According to MACE-MPA-0 (machine-learned potential), Fe2Pt2Ni5 (C2/m) has a formation energy per atom of -0.1 eV/atom.